Simulation summary

[HSE06+SOC] Al2Cu2Te3Se (space group C2), CB electrons: Seebeck coefficient at 900 K (doping 1e+18 per cm³) = -511 μV/K, Seebeck coefficient at 900 K (doping 1e+19 per cm³) = -325 μV/K, Seebeck coefficient at 900 K (doping 1e+20 per cm³) = -199 μV/K, Seebeck coefficient at 900 K (doping 1e+21 per cm³) = -110 μV/K
[r²SCAN+SOC] RhAgSe2 (space group R-3m), CB electrons (remark: The undoped crystal's own electrons and holes change the coefficient by 10 μV/K or more up to 10¹⁹ per cm³ at 600 K and up to 10²⁰ at 900 K, and the second set's often at heavier doping and lower temperature too. Those values hang on the gap, and on giving electrons and holes the same relaxation time. r2SCAN usually makes a gap too narrow. HSE06 gives these bands a gap of 0.70 eV): Seebeck coefficient at 900 K (doping 1e+18 per cm³) = -231 μV/K, Seebeck coefficient at 900 K (doping 1e+19 per cm³) = -242 μV/K, Seebeck coefficient at 900 K (doping 1e+20 per cm³) = -224 μV/K, Seebeck coefficient at 900 K (doping 1e+21 per cm³) = -95 μV/K
[r²SCAN+SOC] NaCl-type hafnium(IV) carbide, CB electrons (remark: The undoped crystal's own electrons and holes change the coefficient by 10 μV/K or more up to 10²¹ per cm³ at 300 K, up to 10²¹ at 600 K and up to 10²¹ at 900 K, and the second set's often at heavier doping and lower temperature too. Those values hang on the overlap, and on giving electrons and holes the same relaxation time. r2SCAN can close a real gap. HSE06 gives these bands no gap): Seebeck coefficient at 900 K (doping 1e+18 per cm³) = -24 μV/K, Seebeck coefficient at 900 K (doping 1e+19 per cm³) = -24 μV/K, Seebeck coefficient at 900 K (doping 1e+20 per cm³) = -24 μV/K, Seebeck coefficient at 900 K (doping 1e+21 per cm³) = -27 μV/K
[r²SCAN+SOC] alpha-AgSbS2 (space group C2/c), holes: Seebeck coefficient at 900 K (doping 1e+18 per cm³) = 780 μV/K, Seebeck coefficient at 900 K (doping 1e+19 per cm³) = 583 μV/K, Seebeck coefficient at 900 K (doping 1e+20 per cm³) = 385 μV/K, Seebeck coefficient at 900 K (doping 1e+21 per cm³) = 190 μV/K